ordered Mg₀.₂₅Zn₀.₇₅Se₀.₇₅Te₀.₂₅ in Amm2 was studied in GAM, where its volume equals 27.1 Å³/atom.